LaOs₄As₁₂ (Im-3, No. 204), cell and coordinates from the r²SCAN meta-GGA / r²SCAN + Boltzmann transport with a constant mean free path (remark: this method missed its lab check) / initial slope dρ_H/dB of the ordinary Hall resistivity at 295 K (negative if electron-like): 17.5 ×10⁻¹⁰ m³/C